Zr4PdGa in P4/mcc, (100) surface | r2SCAN | work function 3.68 eV